compound, system, method, remark, nuclear quadrupole coupling constant C_Q of ¹⁷O [MHz]
amorphous InGaZnO4 with a low mass density of 5.53 g cm⁻³, "O atom (bonded to 2 Ga and 1 Zn; 3.81 Å from the defect) at an O vacancy (charge +2; the missing O was bonded to 1 Ga and 2 Zn; nearest metals Zn at 2.2 Å, Ga at 2.3 Å, Zn at 2.5 Å, Zn at 3.1 Å and Ga at 3.7 Å)", LAK on r²SCAN geometries, such values missed their lab check; a learned potential made the glass, 4.80